trigonal NbO(SeO$_{3}$)F (P3$_{1}$); r2SCAN+rVV10; average volume per atom 15 Å³ per atom
tetragonal Ir$_{3}$BSb (I4/mmm); r2SCAN+rVV10; average volume per atom 15 Å³ per atom
orthorhombic KNa$_{2}$Sb (Pmmn); HSEsol; net spin moment 0.0 μB/atom
Sc2SeS2 (Fddd); HSE06 hybrid DFT; computed smallest direct gap 1.53 eV